Computed values

Calculations on trigonal LiGaUBr₆ (space group P-31c) with r²SCAN+U yield a mean Bader basin volume (Li) of 4.0 Å³, a mean Bader basin volume (Ga) of 24.8 Å³, a mean Bader basin volume (U) of 20.2 Å³ and a mean Bader basin volume (Br) of 40.4 Å³.